DFT results

| Compound | Symmetry | Case | Functional | WF [eV] |
|---|---|---|---|---|
| (0001)-oriented NiWP2 surface | P63/mmc, #194 | without spin polarization | DFT (r2SCAN) | 4.54 |
| (01-15)-oriented Sn2NaP2 surface | R-3m, #166 | - | DFT (r2SCAN) | 4.55 |